Simulation summary

Q: What does r2SCAN give for cubic Tm₆YS₈ [No. 225] (remark: 4f levels left out)?
A: The calculated VBM–CBM gap is 0.00 eV.

Task: estimate the HSE06 result for orthorhombic KCuCdTe₂ [No. 62].
Answer: calculated VBM–CBM gap 1.23 eV